[transition-state theory on HSE06-D3(BJ)//r²SCAN+rVV10] methyl-terminated amorphous SiO2 with residual OH (2.8 Si-CH3 and 1.4 OH per nm²), a model of SiOCH, pyrrole adsorbed, 1.45 nm² cell, gas at 10 Pa (remark: not checked against measurements; one patch of a glass that a learned potential made; the slab may have a lower form): log10 of the equilibrium site occupancy (fraction of sites) by the intact molecule at 250 °C, neglecting reactions = -5.6
[transition-state theory on optB88-vdW//r²SCAN+rVV10] a-Si3N4 surface bearing 4.3 NH2 groups and 4.3 NH groups per nm², Mo(CO)6 adsorbed on a full inhibitor layer of methanesulfonic acid (bound by MeSO3H + NH2* → CH3SO3* + NH3; 3.4 per nm²), less one molecule per cell,, 1.16 nm² cell, gas at 10 Pa (remark: not checked against measurements; one patch of a glass that a learned potential made; the slab has a lower form; with estimated vibrations): log10 of the equilibrium site occupancy (fraction of sites) by the intact molecule at 250 °C, neglecting reactions = -5.1
[transition-state theory on optB88-vdW//r²SCAN+rVV10] bare W(110) surface, tetraisopropoxohafnium adsorbed on a full inhibitor layer of bis(dimethylamino)dimethylsilane (bound by SiMe2(NMe2)2 → SiC4H12N* + C2H6N*; 1.3 per nm²), 1.48 nm² cell, gas at 10 Pa (remark: not checked against measurements; with estimated vibrations): log10 of the equilibrium site occupancy (fraction of sites) by the intact molecule at 250 °C, neglecting reactions = -5.3